Calculated properties

crystal & space group & functional & result \\
\hline
monoclinic Nb6O(110) surface & C2/m & r²SCAN & surface energy per unit area 2.42 J m⁻² \\
Ti3N2S & P63/mmc & r²SCAN & formation energy from the elements -1.77 eV per atom \\
ZnAl2SnSb4 & I-4 & G0W0 from r2SCAN (with r2SCAN's spin-orbit coupling added) & calculated smallest direct gap from G0W0 with spin-orbit coupling 0.93 eV; calculated Eg,dir − Eg (G0W0+SOC) 0.17 eV \\
hexagonal SrNi2Pt3 & P6/mmm & r²SCAN & theoretical density 12.94 g/cm^3; ΔE vs. competing phases 23 meV/atom; atomisation energy per atom 5.20 eV per atom; DOS at EF 0.59 per eV per atom \\